{"formula": "bare W(110)", "case": "H2O adsorbed on a full inhibitor layer of N,N-dimethylaniline (bound by PhNMe2 → C8H10N* + ½ H2; 2.0 per nm²), 1.48 nm² cell", "xc": "optB88-vdW//r2SCAN+rVV10", "remark": "r2SCAN+rVV10 missed its lab check on layers' densities and losses", "E_ads of the molecule (negative = bound) [eV]": -0.29}
{"formula": "TiN (100), bare", "case": "reaction Co(CO)3(NO) → Co(CO)2(NO)* + CO*, A = 1.16 nm² per cell", "xc": "RPBE//r2SCAN+rVV10", "remark": "r2SCAN+rVV10 missed its lab check on barriers; from a constrained structure, not a true saddle; its electronic state is in doubt; the adsorbed molecule has a nearly broken bond", "E_a from the adsorbed state [eV]": 0.54}
{"formula": "clean Ru(0001)", "case": "bis(ethylcyclopentadienyl)ruthenium adsorbed on a full inhibitor layer of 1-octanethiol (bound by OctSH → C8H17S* + ½ H2; 5.7 per nm²), A = 1.57 nm² per cell", "xc": "transition-state theory on optB88-vdW//r2SCAN+rVV10", "remark": "not checked against measurements; with estimated vibrations", "common logarithm of k_des in s⁻¹ for the molecularly adsorbed species leaving intact at 150 °C": 12.3}
{"formula": "(101) surface of α-cristobalite SiO2 with 4.9 single Si-OH groups per nm²", "case": "HfCl4 adsorbed on a full inhibitor layer of (dimethylamino)trimethylsilane (bound by SiMe3(NMe2) + H* → SiC3H9* + C2H7N; 2.5 per nm²), at a gas pressure of 10 Pa, in a 1.63 nm² simulation cell", "xc": "transition-state theory on r2SCAN+rVV10", "remark": "not checked against measurements; with estimated vibrations", "log10(equilibrium coverage) of the molecularly adsorbed species at 250 °C, as a fraction of sites and with reactions neglected": -9.8}